We ran r²SCAN on HSE06 geometries on Cl on As's site in zinc-blende GaAs (F-43m) (charge +1, spin 1/2, about C3v symmetry, nucleus: As with 4 Ga at 2.45 to 2.46 Å, 8.39 Å from the atom with the most spin, mean of 6 alike) (remark: this charge is never the stable one; the isotropic part lacks core polarization; in a test radical the isotropic part was over 25% off the all-electron value) and found that its isotropic ⁷⁵As hyperfine coupling a is 7.35 MHz and its axial ⁷⁵As hyperfine coupling b (A∥ = a + 2b) is 0.26 MHz.

We ran RPBE on rescaled r²SCAN geometries on a free-standing 1.1 nm thick (100) film of CuAl2 (I4/mcm) (11 atomic layers, both faces Al-terminated and cut 1.09 Å above the next Al layer, 300 K, current along [001]) (remark: not checked against measurements) and found that its ballistic conductance per width is 14.5 G₀/nm, its ballistic conductance per cross-sectional area is 1.00 ×10¹⁵ S/m², its ratio to the bulk's ballistic conductance per area is 0.886 and its ratio to the bulk's conductivity (at the same constant relaxation time) is 0.764.

When the gas-phase dissociative ionization e⁻ + SiH2(NHMe2) → SiH2 + HNMe2⁺ + 2 e⁻ is calculated with CCSD(T)//ωB97X-D3(BJ) (remark: not checked against measurements), the thermochemical threshold energy at 0 K is 9.71 eV.

When the gas-phase reaction La(iPr)3 → La(iPr)2 + iPr is calculated with a collision-limit estimate on ωB97M(2)//PBE0-D3(BJ) (remark: not checked against measurements), the log10 of an upper bound on the high-pressure rate constant in s⁻¹ (200 °C) is -7.3, the log10 of an upper bound on the high-pressure rate constant in s⁻¹ (300 °C) is -2.5 and the log10 of an upper bound on the high-pressure rate constant in s⁻¹ (400 °C) is 0.8.

We ran PBE0-D3(BJ) on the gas-phase reaction Si(OMe)3(SMe) → Si(OMe)3 + SMe (remark: not checked against measurements) and found that its bond dissociation enthalpy at 298 K is 376.4 kJ/mol and its reaction entropy at 298 K and 1 bar is 171 J/(mol K).

When BuOH adsorbed on bare W(110) (undissociated, 0.88 molecules/nm²) is calculated with r²SCAN+rVV10, the shortest bond from adsorbate O to surface W is 2.20 Å, the largest change in C-O bond length on adsorption is 0.031 Å and the largest change in C-H bond length on adsorption is 0.011 Å.

When L12 MgAg3 (after r2SCAN structural relaxation) is calculated with HSE06 + Boltzmann transport with a constant mean free path (remark: the same calculation in r2SCAN missed its lab check), the apparent carrier density from the size of the mean Hall coefficient at 295 K is 19.0 ×10²² cm⁻³ and the Hall mobility at 295 K per nm of mean free path is 0.379 cm²/(V s).

When SiCl2 adsorbed on Si-terminated CoSi2(111) with 16.1 × 10¹⁴ atoms/cm² of predeposited Si (slab cell with a surface area of 1.12 nm²) is calculated with RPBE//rev-vdW-DF2 (remark: the same calculation in rev-vdW-DF2 missed its lab check on clean surfaces), the adsorption energy (negative if bound) is -1.11 eV and the change in adsorption energy from the clean surface (positive if weaker) is 0.49 eV.

When the ligand transfer F* + SOCl2 → Cl* + SOFCl, which hands Cl to a top Si atom (originally bonded to 3 O and 1 F) on crystalline SiO2 in the α-cristobalite form, (101) face, with 4.9 F atoms/nm² (1.63 nm² slab cell) is calculated with transition-state theory on RPBE//r²SCAN+rVV10 (remark: r2SCAN+rVV10 missed its lab check on barriers), the log10 of the rate of crossing the barrier in s⁻¹ (from the gas at 1 Torr, per free site, 150 °C) is -32.7, the log10 of the rate of crossing the barrier in s⁻¹ (from the gas at 1 Torr, per free site, 250 °C) is -26.3 and the log10 of the rate of crossing the barrier in s⁻¹ (from the gas at 1 Torr, per free site, 350 °C) is -21.9.

When an O atom (bonded to 1 In, 1 Ga and 1 Zn; 3.10 Å from the defect) at interstitial H (charge +1; as a hydroxyl; nearest metals In at 2.6 Å, In at 2.7 Å, In at 2.7 Å, Zn at 2.7 Å and Zn at 3.6 Å) in InGaZnO4 in a low-density amorphous state at 5.24 g/cm³ is calculated with LAK on r²SCAN geometries (remark: such values missed their lab check; a learned potential made the glass), the quadrupole coupling C_Q of ¹⁷O is 4.00 MHz.

We ran DD-PBE0 on HSE06 geometries on an O–H defect pair (O_i–H_i) in monoclinic ZrO2 (charge 0, spin 1/2, about C1 symmetry, nucleus: Zr with 7 O at 2.04 to 2.30 Å, 2.22 Å from the atom with the most spin) (remark: this charge is never the stable one; the isotropic part lacks core polarization) and found that its axial ⁹¹Zr hyperfine coupling b (A∥ = a + 2b) is 0.47 MHz.

We ran HSE06 on a Ge dangling bond (backed by three Ge) with added H near the interface of GeO2 on Ge(001) (model 2) (2.3 Å into the Ge from interface 1) (remark: one site in one model; a lower structure may be missing; not checked against measurements) and found that its passivation reaction energy (negative if exothermic) exchanging atoms with H2 molecules (Fermi level at mid-gap of Ge) is -0.51 eV.

We ran r²SCAN + a Boltzmann size-effect model on D022 Al3V (D0_22 structure, (100) single crystal, transport along [010], fully diffuse surface scattering (p = 0)) (remark: not checked against measurements; its bulk resistivity comes from a calculation that missed its lab check) and found that its thin-film resistivity at 295 K (5 nm thick) is 165 μΩ cm, its thin-film resistivity at 295 K (10 nm thick) is 110 μΩ cm and its thin-film resistivity at 295 K (20 nm thick) is 77.2 μΩ cm.

When the aqueous oxidation of the Si-Si bond of SiH3-SiH3 (a cluster model of silicon) by HO2⁻ (1 M etchant, +3 explicit H2O, multi-step oxidation) is calculated with ωB97M-V/SMD//B3LYP-D4 (remark: this method missed its lab check), the electronic energy of the reactant complex relative to the separated reactants is -23.9 kJ/mol, the electronic energy of the first transition state relative to the separated reactants (Si-O forms) is -23.5 kJ/mol, the electronic energy of the intermediate relative to the separated reactants (with the bond whole) is -31.6 kJ/mol, the electronic energy of the second transition state relative to the separated reactants (Si-O forms, Si-Si breaks and O-O breaks) is 5.1 kJ/mol and the electronic energy of the product complex relative to the separated reactants is -555.8 kJ/mol.

We ran PBEsol on Fe on Si's site in MoSi2 (I4/mmm) (remark: not checked against measurements) and found that its formation energy relative to that of Fe's most stable site (extreme Mo-rich limit, where a native defect costs no energy) is 0.00 eV, its formation energy relative to that of Fe's most stable site (extreme Si-rich limit, where a native defect costs no energy) is 5.76 eV and its formation energy relative to that of Fe's most stable site (chemical potentials midway between their two extremes) is 1.45 eV.

We ran RPBE//rev-vdW-DF2 on hexagonal Sc7P3 (P63mc, No. 186) (remark: not checked against measurements) and found that its formation energy (from solid Sc and black phosphorus) is -0.95 eV per atom.

We ran B2GP-PLYP-D3(BJ)//ωB97X-D3(BJ) on the unimolecular gas-phase decomposition of SiF2(SH) to SiF2 + SH (remark: not checked against measurements) and found that its bond dissociation energy at 0 K is 1.77 eV.

When a Zn atom (bonded to 4 O; 3.70 Å from the defect) at an O vacancy holding one H (charge +1; as H on metal; the missing O was bonded to 3 In and 1 Zn; nearest metals Zn at 2.1 Å, In at 2.1 Å, In at 2.6 Å, In at 3.1 Å and In at 3.2 Å) in amorphous oxide of In and Zn in the atomic ratio 1:2 is calculated with HSE06 on r²SCAN geometries (remark: such values missed their lab check; a learned potential made the glass), the quadrupole coupling C_Q of ⁶⁷Zn is 25.7 MHz.

When an O atom (bonded to 1 In and 3 Zn; 2.74 Å from the defect) at an O vacancy (charge 0; the missing O was bonded to 1 In, 1 Ga and 2 Zn; nearest metals Zn at 1.5 Å, Ga at 1.7 Å, In at 1.9 Å, Zn at 2.6 Å and Zn at 3.6 Å) in amorphous In-Ga-Zn oxide (In:Ga:Zn = 2:1:2) is calculated with r²SCAN (remark: such values missed their lab check; a learned potential made the glass), the quadrupole coupling C_Q of ¹⁷O is 2.20 MHz and the field-gradient asymmetry η is 0.67.

When the transition state of the gas-phase ligand exchange Ga(CH3)3 + Si2H6 → GaH(CH3)2 + CH3SiH2SiH3 (singlet path) is calculated with ωB97X-D3(BJ), the magnitude of the imaginary frequency is 369 cm-1, the Ga-Si distance (additional bond between the two reactants) is 2.63 Å, the Ga-Si Mayer bond order (additional bond between the two reactants) is 0.28 and the total Hirshfeld charge on the first reactant's atoms is 0.07 e.

When rocksalt Al0.75Sc0.25N co-doped with 8.33% Zn on the cation sublattice and 8.33% O on the anion sublattice (zero stress, one Al32Sc12Zn4N44O4 special quasirandom structure (SQS)) is calculated with r²SCAN+rVV10, the volume per cation site is 18.37 Å³.

We ran r²SCAN+SOC on YRh5 (P6/mmm) (remark: not checked against measurements; the phonons aren't converged; the lattice has imaginary phonons at 295 K in one or more functionals) and found that its product ρλ of resistivity and mean free path (constant mean free path, along a) is 9.36 ×10⁻¹⁶ Ω m², its product ρλ of resistivity and mean free path (constant mean free path, along c) is 6.13 ×10⁻¹⁶ Ω m² and its product ρλ of resistivity and mean free path (constant mean free path, averaged over directions) is 7.96 ×10⁻¹⁶ Ω m².

When substitutional Mg on an Ga site near the amorphous Al2O3/amorphous InGaZnO4 interface (at a depth of 2.3 Å in amorphous InGaZnO4 from interface 1) is calculated with HISS (remark: one site in one model; a metastable level in HSE06; the glass itself may hold the carrier; includes a wider rearrangement of the stack; the same calculation in HSE06 missed its lab check), the transition level above valence band of amorphous InGaZnO4 (+1/0) is 2.75 eV.

We ran scalar-relativistic ωB97M-V on the Li + Ag system (two neutral atoms in free space) (lowest-energy state found, zero impact parameter, as a function of c.m. collision energy) (remark: not checked against measurements) and found that its distance of closest approach (at 1000 eV) is 0.3255 Å and its distance of closest approach (at 3000 eV) is 0.1928 Å.

We ran transition-state theory on r²SCAN+rVV10 on one CH4 molecule in amorphous SiOCN network in which 11% of the atoms are hydrogen (simulation cell Si40O40N18C10H14) (at one cell's bottleneck, in a ring of 9 Si, 2 C, 4 N and 3 O atoms, centred 1.66 Å from the nearest atom of the undisturbed glass, closest contact H to H 1.79 Å) (remark: not checked against measurements; the glass is a bond-switching model; uncertain by an order of magnitude or more; a real film may be far more permeable) and found that its log10 of the permeability in mol/(m s Pa) (that cell's, dilute gas, 200 °C) is -32.6 and its log10 of the permeability in mol/(m s Pa) (that cell's, dilute gas, 400 °C) is -27.4.

We ran ωB97M-V//PBE0-D3(BJ) on the gas-phase reaction SiCl3OCH(CH2N(CH3)2)(CH3) → CH3N(CH2)CH3 + SiCl3OCHCH3 (remark: not checked against measurements) and found that its reaction enthalpy at 298 K is 342.5 kJ/mol.

When the ligand dissociation step on Ir(211) (BH2OC(CF3)(CHC(CF3)(O))* → hfac* + BH2*) (hfac: hexafluoroacetylacetonate) is calculated with optB88-vdW//rev-vdW-DF2 (remark: not checked against measurements; a bond is so stretched that an adsorbate may be little more than its pieces), the reaction energy (each species adsorbed separately) is -0.06 eV.

We ran HSE06 on r²SCAN geometries on an O atom (bonded to 1 In and 3 Zn at 1.94 to 2.13 Å) in amorphous In-Ga-Zn oxide (In:Ga:Zn = 1:3:6) (defect-free, quenched sample 3) (remark: such values missed their lab check; a learned potential made the glass) and found that its quadrupole coupling C_Q of ¹⁷O is -3.48 MHz.

We ran HSE06 on r²SCAN+rVV10 geometries on a free-standing (-101) slab of monoclinic (P21/c) HfO2 with 7 cation layers (clean surface) (remark: not checked against measurements) and found that its surface energy (mean of both faces) is 1.47 J/m², its energy relative to the bulk monoclinic (P21/c) phase is 454.3 meV per cation and its magnitude of the difference between its faces' vacuum levels is 0.00 eV.

When the reaction N2H4* → NH2NH* + H* on Ru(10-15) is calculated with r²SCAN+rVV10//rev-vdW-DF2 (remark: not checked against measurements), the reaction energy (each species adsorbed separately) is -0.62 eV.

When interstitial Mo in 4H-SiC (P63mc) is calculated with DD-RSH-CAM (remark: a lower state may be missing; less sure for a partly filled d or f shell; this method missed its lab check), the transition level above valence band (+3/+2) is 0.48 eV, the transition level below conduction band (+3/+2) is 2.86 eV, the transition level above valence band (+2/+1) is 1.01 eV, the transition level below conduction band (+2/+1) is 2.33 eV, the transition level above valence band (+1/0) is 2.03 eV and the transition level below conduction band (+1/0) is 1.31 eV.

We ran r²SCAN+rVV10 on wurtzite AlN with 50% In on the cation sublattice (zero stress, one Al24In24N48 special quasirandom structure (SQS)) and found that its effective coordination number of Al is 4.0, its mean bond length of Al is 1.915 Å, its effective coordination number of In is 4.0, its mean bond length of In is 2.137 Å, its effective coordination number of N is 3.6 and its mean bond length of N is 1.992 Å.